[In(C3H5O3)(H2O)4]²⁺ in aqueous solution, octahedral, singlet, ligand bound by 1 alcohol OH and 1 carboxyl O, protonated at coordinated alcohol O; ligand, in any protonation state: L-lactate
functional: ωB97M-V/SMD//B3LYP-D4 with no outer waters
In charge in Knizia's intrinsic atomic orbital scheme: 1.71 e
intrinsic atomic orbital charge on the L-lactate ligand: -0.5 e
average net charge per water ligand from IAO population analysis: 0.20 e
net atomic charge of the most positive H from IAO population analysis: 0.451 e

amorphous InGaZnO4 of low density (5.53 g/cm³), O atom (bonded to 2 Ga and 1 Zn; 2.72 Å from the defect) at interstitial H (charge -1; as H on metal; nearest metals Zn at 1.6 Å, Zn at 2.0 Å, Zn at 2.6 Å, Ga at 3.1 Å and Ga at 3.2 Å)
functional: r²SCAN
remark: not checked against measurements; a learned potential made the glass; usually not the lowest form at this charge; without the cell's charged background, about 0.2 eV higher per unit of positive charge; with the core hole its sign may differ
O 1s binding energy shift without final-state effects, relative to the O average in the defect-free film: -0.51 eV
defect-induced initial-state shift in the O 1s binding energy of the same atom: -0.02 eV

the reaction CHNH2* → CNH2* + H* on N/Ti-terminated TiN(100)
functional: optB88-vdW//rev-vdW-DF2
remark: not checked against measurements
reaction energy relative to isolated adsorbed species, without coadsorbate interactions: 1.13 eV

Σ3 (112)[1-10] symmetric tilt grain boundary (coherent twin) in bcc V
functional: PBEsol + Landauer transport
remark: the same calculation in r2SCAN missed its lab check; its magnetic state is unsure
RA of the spin-up channel alone: 0.567 fΩ m²
specific resistance for spin-down electrons: 0.567 fΩ m²